r2SCAN run on L12 ZrIr3 (Pm-3m), (111) surface finished: work function = 4.70 eV